First-principles data

SrAuAs (11-20) (space group P-6m2) (d$_{slab}$ = 4.4 Å) was studied in PET-OMat-S (machine-learned potential), where its surface energy γ equals 0.7 J m⁻².

NbRhPtCu (100) (space group I-4m2) (d$_{slab}$ = 5.9 Å) was studied in LDA (remark: doubtful: it includes the strain energy of another functional's geometry), where its surface energy γ equals 2.9 J m⁻².

Zr$_6$AlAs$_2$ (10-10) (space group P-62m) (d$_{slab}$ = 12.7 Å) was studied in r2SCAN, where its surface energy γ equals 1.7 J m⁻².

Sc$_2$Fe$_3$Cu (10-10) (space group P6$_3$/mmc) (d$_{slab}$ = 4.2 Å) was studied in MACE-MPA-0 (machine-learned potential), where its surface energy γ equals 1.6 J m⁻².

Within MS2, Rb$_2$NaRhCl$_6$ (11-20) (space group P-3m1) (d$_{slab}$ = 10.4 Å) (remark: doubtful: it includes the strain energy of another functional's geometry) is found to have a surface energy γ of 0.2 J m⁻².

Within MACE-MPA-0 (machine-learned potential), SrCaTi$_2$O$_6$ (100) (space group I-42m) (d$_{slab}$ = 10.8 Å) is found to have a surface energy γ of 0.8 J m⁻².

Within PET-OMAD-S (machine-learned potential), Nb$_3$Au$_2$ (110) (space group I4/mmm) (d$_{slab}$ = 9.5 Å) is found to have a surface energy γ of 1.8 J m⁻².

WTaAs$_3$ (100) (space group C2/m) (d$_{slab}$ = 22.1 Å) was studied in PBEsol, where its surface energy γ equals 0.8 J m⁻².